DFT results

In3Ga2AlP6 (P3m1), neutral phosphorus-site vacancy (site 5 of 6), 36-site supercell
functional: PBEsol
average outward displacement of the defect's nearest neighbors: -0.261 angstrom
maximum displacement of a host atom from its unrelaxed position: 0.392 angstrom